compound & space group & system & method & electron work function [eV] \\
\hline
FePtCu2 & I-4m2 & (100) surface, 3.7 Å film & DFT-PBEsol & 4.9 \\
Cu₄Pt₃ & No. 139 & (001) slab, 12.1 Å thick & r2SCAN+SOC & 5.6 \\
MoP & I41md & (110) surface, 5.6 Å film & DFT-PBEsol & 4.5 \\
WTaS₄ & No. 59 & 2D form, 1 layer thick & rev-vdW-DF2 & 6.0 \\